Simulation summary

Q: What does PBEsol give for the band of the symmetric C-H stretch of CH2 bonded to C and Si (one mode per cell) at the reacting site before the step O-H* + O-Si(nPr)Cl2* → (O)2Si(nPr)Cl* + HCl (earlier: Si(nPr)Cl3 binds at O-H and loses Cl as HCl) on amorphous SiO₂ surface carrying 4.1 × 10¹⁴ OH/cm² (slab model with a cell area of 1.5 nm²) (remark: not checked against measurements; one small patch, and a learned potential made the glass)?
A: The I_IR per cell (E ⊥ surface) is 0.0 km/mol.

Q: What does r2SCAN+rVV10 give for the band of the Si-F stretch of F bonded to Si (the higher in wavenumber of 2 such; one mode per cell) on amorphous Si3N4 with 4.3 F and 4.3 NH per nm² (slab model with a cell area of 1.2 nm²) (remark: not checked against measurements; one small patch, and a learned potential made the glass)?
A: The I_IR per cell (E ⊥ surface) is 110 km/mol.

Q: What does PBEsol give for the band of the bend of SiH bonded to three Si (2 modes per cell) at the reacting site before the step O-H* + O-HfCl3* → (O)2HfCl2* + HCl (earlier: HfCl4 binds at O-H and loses Cl as HCl) on Si(100)-(2×1):H,OH (one of each per dimer, OH at the same end of every dimer in a row) (slab model with a cell area of 1.2 nm²) (remark: not checked against measurements; rough, from few k-points)?
A: The IR intensity per cell summed over both in-plane directions is 540 km/mol.

Task: estimate the rev-vdW-DF2 result for the band of the bend of CH bonded to two C and Ru (mixed with the C-C stretch of CH bonded to two C and Ru; the 3rd highest in wavenumber of 6 such; 2 modes per cell) at the reacting site after the step RuCp2 → Ru(C5H5)* + C5H5* on pristine Ir(111) (slab model with a cell area of 1.0 nm²) (remark: not checked against measurements; the product may have lower forms).
Answer: I_IR per cell (E ⊥ surface) 0.6 km/mol

Q: What does rev-vdW-DF2 give for the band of the bend of CH bonded to two C and Ru (the 2nd highest in wavenumber of 7 such; one mode per cell) at the reacting site after the step Ru(chd)(CO)3 → Ru(chd)(CO)2* + CO (chd = 1,3-cyclohexadiene) on hydroxyl-terminated α-Al₂O₃(0001) (15.3 μ-OH/nm²) (slab model with a cell area of 1.4 nm²) (remark: not checked against measurements; the product may have lower forms)?
A: The I_IR per cell (E ⊥ surface) is 0.7 km/mol.

Q: What does PBEsol give for the band of the W-F stretch of F bonded to W (the lower in wavenumber of 2 such; one mode per cell) at the reacting site after the step O-H* + O-WF5* → (O)2WF4* + HF (earlier: WF6 binds at O-H and loses F as HF) on amorphous InGaZnO₄ surface carrying 6.9 × 10¹⁴ OH/cm² (slab model with a cell area of 1.2 nm²) (remark: not checked against measurements; one small patch, and a learned potential made the glass; the product may have lower forms; rough, from few k-points)?
A: The IR intensity per cell summed over both in-plane directions is 410 km/mol.

Task: estimate the rev-vdW-DF2 result for the band of the skeletal bend at B bonded to two F and Ru (mixed with the Ru-F stretch of F bonded to B and Ru; the higher in wavenumber of 2 such; one mode per cell) at the reacting site before the step F* + BF2* → BF3 (earlier: BF3 dissociates at its bond to F) on pristine Ru(0001) (slab model with a cell area of 1.0 nm²) (remark: not checked against measurements).
Answer: I_IR per cell (E ⊥ surface) 11 km/mol

Q: What does PBEsol give for the band of the torsion of CH3 bonded to N (mixed with the skeletal bend at Si bonded to two C, N and O; rock of CH3 bonded to Si; the highest in wavenumber of 3 such; one mode per cell) at the reacting site after the step SiMe2(NMe2)2 → SiMe2(NMe2)* + NMe2* on pristine m-HfO₂(1̄11) surface (slab model with a cell area of 1.3 nm²) (remark: not checked against measurements; the product may have lower forms)?
A: The I_IR per cell (E ⊥ surface) is 0.0 km/mol.

Task: estimate the r2SCAN+rVV10 result for the band of the symmetric N-H stretch of weakly hydrogen-bonded NH2 bonded to Al (3 modes per cell) at the reacting site before the step N-H* + Hf(NEtMe)4 → N-Hf(NEtMe)3* + HNEtMe on (101̄0) surface of AlN with one NH₂ group bonded to each outermost aluminum and one hydrogen atom to each outermost nitrogen (slab model with a cell area of 0.9 nm²) (remark: not checked against measurements).
Answer: I_IR per cell (E ⊥ surface) 0.7 km/mol